{"formula": "Sc4SnBiTe2", "sg": "P2/m", "xc": "r²SCAN+rVV10", "resistivity times mean free path along worst axis [×10⁻¹⁶ Ω m²]": 26.7}